Simulation summary

When LaAgAu (Immm) is calculated with DFT-r2SCAN, the NN Ag–Ag separation is 2.71 Å, the Ag–Au nearest-neighbor distance is 2.75 Å and the La–Au nearest-neighbor distance is 3.31 Å.

When Ba4GaBr3 (P2/c) is calculated with r²SCAN+rVV10, the Ba–Ga nearest-neighbor distance is 3.19 Å and the Ba–Br nearest-neighbor distance is 3.31 Å.